Calculated properties

Formula, Space group, Theory, Magnetic moment [μB/atom]
monoclinic Sr2Pb3O8, "C2/m, #12", r²SCAN, 0.0